First-principles data

Crystal  Case  Functional  Average Lu–N bond length [Å]  Average Lu–C bond length [Å]  Shortest C···H contact between neighbouring molecules [Å]  Closest approach of hydrogen atoms in different molecules [Å]  Closest approach of carbon atoms in different molecules [Å]
solid Lu(hmds)(C5Me5)2  hypothetical molecular crystal built by substitution into the La analogue's structure, P-3, 6 f.u. per primitive cell  rev-vdW-DF2  2.194  2.648  2.51  2.15  3.48